Computed values

We ran DFT (r2SCAN) on D022 NbPd3 (-1% (110) biaxial strain) and found that its wavenumber of the lowest-lying optical phonon at the Brillouin zone centre (negative if imaginary) is 147.5 cm^-1.

When Al3N4Sc (space group P3m1) (+1% (0001) biaxial strain) is calculated with DD-RSH-CAM, the computed band gap Eg is 5.10 eV.

When O5Sr4Zn (space group I4/mmm) is calculated with rigid-ion Morse (force field), the volume is 15.8 Å³ per atom.

We ran PET-OMat-S (machine-learned potential) on ZrTi3C4 (space group Pmmm) and found that its volume is 11.0 Å³ per atom.

When CsRb3H4Se4 (space group P1) (-2% uniaxial strain along [100]) is calculated with DFT (r2SCAN) (remark: without LO-TO splitting), the highest-frequency Γ mode without LO–TO splitting is 2365 cm^-1.

We ran DFT (r2SCAN) on Ni2PtSi4 (space group R-3m) (at 9 gigapascals) and found that its lattice constant a is 3.611 Å, its unit cell dimension c is 24.11 Å, its mass per unit volume is 7.772 g/cm^3, its mean NN distance is 2.302 Å, its shortest Pt–X distance (X in the first shell) is 2.483 Å and its largest Pt–ligand distance in the first coordination shell is 2.520 Å.

When AsCuNa2S4 (space group I-42m) is calculated with MACE-MPA-0 (machine-learned potential), the volume is 23.8 Å³ per atom.

When As2Ga4InN3 (space group R3m) is calculated with HSE12, the computed band gap Eg is 0.00 eV.

When In3IrLa (space group I4mm) is calculated with SevenNet-0 (machine-learned potential), the E_f is -0.45 eV/atom.

When Ca2Ni3 (space group P-3m1) (on the lattice of Sr2Ni3) is calculated with PET-OMat-S (machine-learned potential) (remark: without LO-TO splitting), the highest-frequency Γ mode without LO–TO splitting is 253 cm^-1.

When Sc2Se2Te (space group Immm) is calculated with DFT (r2SCAN), the volume is 27.0 Å³ per atom.

When GeO4Zr (space group Cmmm) (+1.5% (001) biaxial strain) is calculated with SG4, the elastic strain energy is 5.132 meV atom⁻¹ and the average in-plane stress (σxx + σyy)/2 (tensile > 0) is 5.168 GPa.